Task: estimate the HSE06 result for TaNbO4F2 (space group Imm2).
Answer: enthalpy of mixing ΔH_mix from the Imma end members TaO2F and NbO2F -1.968 meV per atom